DFT results

r2SCAN meta-GGA gives a substitutional manganese atom in Si-I (q = +1, 2 unpaired spins) a radial distance R of the 4 nearest Si atoms from Mn of 2.42 Å and a force constant k of the Mn–Si stretch (4 nearest Si atoms) of 5.9 eV/Å².